Computed values

- rhombohedral MoS2, 2D form, 1-layer: DFT (LDA) average electron effective mass 0.46 m_0
- Co3Pd2 in I4/mmm: MEAM (force field) (remark: without LO-TO splitting) maximum zone-center phonon frequency (no LO-TO splitting) 316 cm-1
- hexagonal Mo3InSe3 (molybdenum indium selenide) in P63/m, substitutional chlorine on the selenium site, 8.33% Cl doping: DFT-r2SCAN lattice parameter a 9.053 Å, lattice constant c 4.487 Å, avg. dopant–NN distance (4 neighbors) 2.643 Å, lattice volume change on a per-atom basis 0.089 %
- tetragonal BaAl4 intermetallic in I4/mmm, (100) slab, t_film = 11.4 Å: DFT-r2SCAN (remark: doubtful) electronic density of states near the Fermi level (within about 0.2 eV) 0.391 states/eV per atom
- ThSb2 in Cmme, neutral B interstitial, under +1.5% of biaxial strain in the (110) plane, 24-atom cell, Sb-rich: PET-MAD-S 1.6 (machine-learned potential) defect formation energy 1.53 eV
- GeSb2Te4 in R3m, sheet, 1 layer: rev-vdW-DF2 theoretical band-gap energy 0.36 eV
- orthorhombic MoReS4 (molybdenum rhenium sulfide) in Pmma, 2D form, number of layers: 2: LDA+SOC electronic density of states near the Fermi level (within about 0.2 eV) 0.464 states/eV per atom
- HfSSe in P2/m, sheet, 1 layer: MS2 electron affinity (EA) 5.22 eV
- tetragonal ThNi2Ge2 (thorium nickel germanide) in I4/mmm, biaxially strained by +0.75% in the ordered crystal's own (001) plane: DFT-r2SCAN electronic density of states near the Fermi level (within about 0.4 eV) 0.629 states/eV per atom
- Pt3NiSi4 in Pm: DFT-PBE electronic density of states near the Fermi level (within about 0.4 eV) 0.281 states/eV per atom, modulus of rigidity (Hill average) 74.04 GPa, aggregate Young's modulus Y (VRH) 194.4 GPa
- trigonal Cd3SeTe2 in P3m1: PET-MAD-S 1.6 (machine-learned potential) formation enthalpy -0.63 eV atom⁻¹
- GaAl4AsSb4 in P1: PET-OMat-S+D3(BJ) (machine-learned potential) bulk elastic modulus 57 GPa
- szomolnokite (H2FeSO5) in C2/c, neutral Fe-on-S antisite, 36-atom cell: DFT-r2SCAN (remark: not the ground state) M_tot per cell 24 μB, largest single-site spin moment (m_max) 4.105 μB
- monoclinic WMoO6 (tungsten molybdenum oxide) in Pm, 2D form, 1-layer: rev-vdW-DF2 (remark: doubtful) electron affinity (EA) 7.24 eV
- NiAs-type CrSb: DFT-PBEsol electronic density of states near the Fermi level (within about 0.2 eV) 0.535 states/eV per atom, Fermi-surface average of v_F 4.778 10⁵ m/s, degree of spin polarisation around E_F 36.17 %, largest single-site spin moment (m_max) 2.901 μB [experiment: ordered moment 2.7 μB (B8_1 (NiAs type), for Cr, given as 2S, below Neel point, neutron diffraction)]
- orthorhombic Ga2PAs in Pmn21: DFT (LDA) average volume per atom 20.9 A^3/atom
- Rb12IClBr10 in C2/m: DFT-PBEsol formation enthalpy -1.82 eV atom⁻¹
- trigonal SrBi2O6 (strontium bismuth oxide) in P-31m, (11-20) slab, t_film = 8.4 Å: DFT-HSE06 theoretical band-gap energy 2.32 eV [experiment: bulk SrBi2O6 (P-31m): optical gap 2.0 eV (diffuse reflectance)]
- Zn2SnGeO6 in R3, Al substituting for Ge, 1 in 4: DFT-PBEsol theoretical widest gap in the density of states around E_F 1.605 eV, theoretical occupied-unoccupied gap 0.000 eV
- monoclinic PbCd5Se5Te in Cm: DFT-PBEsol average volume per atom 30.1 A^3/atom
- monoclinic BeCd4Se2Te3(010) surface in Cm, t_film = 8.6 Å: MACE-MPA-0 (machine-learned potential) surface energy 0.18 J m-2
- rhombohedral V3CrTe6 (vanadium chromium telluride) in R-3: DFT-PBE electronic density of states near the Fermi level (within about 0.4 eV) 0.727 states/eV per atom, degree of spin polarisation around E_F 75.60 %, largest single-site spin moment (m_max) 3.098 μB
- tetragonal NbP (niobium phosphide) in I41md, (110) slab, t_film = 4.7 Å: MACE-MPA-0+D3(BJ) (machine-learned potential) surface energy 2.52 J m-2
- BaSrPt2As2 in P-3m1, neutral Ba-on-Sr antisite, 24-atom cell, from the pure elements: MACE-MPA-0 (machine-learned potential) defect formation energy 0.24 eV
- rhombohedral Bi2SSeTe in R3m: RPBE+D3 average volume per atom 30.5 A^3/atom
- hexagonal RbKBa6 intermetallic in P-6m2, neutral rubidium-on-barium antisite defect (site 1 of 2), 24 atoms per supercell: r2SCAN+SOC electronic density of states near the Fermi level (within about 0.4 eV) 1.512 states/eV per atom
- fluorite-type SrF2(111) surface, t_film = 13.3 Å: DFT-PBE electron affinity (EA) 1.24 eV
- cubic NiPdSi (nickel palladium silicide) in F-43m, (110) slab, t_film = 9.8 Å: DFT-PBEsol work function 4.95 eV
- W2Mo2S2Te5Se in Pm: DFT-HSE06 (remark: doubtful: it includes the strain energy of another functional's geometry) mixing energy relative to WMoSSe3 and WMoSTe3 in the Pmn21 structure -4.863 meV/atom
- Zn3SSeTe in P3m1, (11-20) surface, 8.2 Å film: DFT-PBE surface energy 0.21 J m-2
- O3-NaCoO2 in R-3m, neutral oxygen self-interstitial, 28-atom cell, μ_i = μ_i(pure element): DFT-PBEsol defect formation energy 1.76 eV
- monoclinic Ga3Al2PSb3As in Cm: PET-OMat-S (machine-learned potential) longitudinal sound speed in the polycrystalline material 4.620 km/s, S-wave velocity of the polycrystalline material 2.687 km/s, θ_D^el 297.0 K